First-principles data

Task: estimate the r2SCAN+rVV10 with HSE06 band edges result for Pnma PtSi(011) on Cm ScAl3N4(010) [wurtzite (11-20)] (remark: this method failed a lab check: a barrier's change between two metals on one substrate).
Answer: Φ_Bn 2.37 eV and Φ_Bp 2.67 eV

Task: estimate the r2SCAN with HSE06 band edges result for Fe on ZnS(001) (remark: this method failed a lab check: a barrier's change between two contacts on one III–V crystal; this method failed a lab check: a barrier's change between two nitrides or other such compounds on Si or Ge).
Answer: Φ_Bn 1.71 eV and Φ_Bp 1.65 eV

Q: What does r2SCAN+rVV10 with HSE06 band edges give for Fm-3m PaN(111) on Pmn21 Cu2ZnSiS4(010) (remark: this method failed a lab check: a barrier's change between two metals on one substrate)?
A: The Φ_Bn is 1.16 eV and the Φ_Bp is 1.54 eV.

Task: estimate the r2SCAN with HSE06 band edges result for Mo on top of GaP(110) (remark: this method failed a lab check: a barrier's change between two contacts on one III–V crystal; this method failed a lab check: a barrier's change between two nitrides or other such compounds on Si or Ge).
Answer: Φ_Bn 0.955 eV and Φ_Bp 1.28 eV
As measured, Mo on GaP has a Schottky barrier for electrons of 1.13 eV (300 K, n-type, chemically etched surface).

Q: What does r2SCAN+rVV10 with HSE06 band edges give for the tetragonal YSi2(001)/cubic GaSb(100) interface (remark: this method failed a lab check: a barrier's change between two metals on one substrate)?
A: The Φ_Bn is 0.592 eV and the Φ_Bp is 0.0226 eV.

Task: estimate the r2SCAN+rVV10 with HSE06 band edges result for the fcc Cu(110)/tetragonal LaCuOSe(101) interface (remark: this method failed a lab check: a barrier's change between two metals on one substrate).
Answer: Φ_Bn 1.53 eV and Φ_Bp 1.10 eV

Q: What does r2SCAN+rVV10 with HSE06 band edges give for the cubic PrH2(111)/rhombohedral KNdTe2(0001) interface, coincidence cell 2 (remark: this method failed a lab check: a barrier's change between two metals on one substrate; 4f levels left out)?
A: The Φ_Bn is 1.33 eV and the Φ_Bp is 0.263 eV.

Q: What does r2SCAN+rVV10 with HSE06 band edges give for Ni(111)/rutile-type GeO2(100)?
A: The Φ_Bn is -0.112 eV.

Task: estimate the r2SCAN+rVV10 with HSE06 band edges result for Cu(001) on LaAlO3(11−20) (rhombohedral perovskite structure).
Answer: Φ_Bn 1.58 eV

Q: What does r2SCAN+rVV10 with HSE06 band edges give for P6/mmm YSi2(10-10) on P4/nmm BaZrN2(001) (remark: this method failed a lab check: a barrier's change between two metals on one substrate)?
A: The Φ_Bn is 0.00776 eV and the Φ_Bp is 1.98 eV.

Task: estimate the r2SCAN+rVV10 with HSE06 band edges result for Hf(0001) on HfO2(001) (baddeleyite structure).
Answer: Φ_Bn 1.15 eV
When Hf on HfO2 is measured, the Schottky barrier for electrons is 2.15 eV (passive or anodic film on its parent metal, in electrolyte, internal photoemission).

Q: What does r2SCAN with HSE06 band edges give for Tl on top of BAs(001) (remark: this method failed a lab check: a barrier's change between two contacts on one III–V crystal; this method failed a lab check: a barrier's change between two nitrides or other such compounds on Si or Ge)?
A: The Φ_Bn is 1.59 eV and the Φ_Bp is 0.168 eV.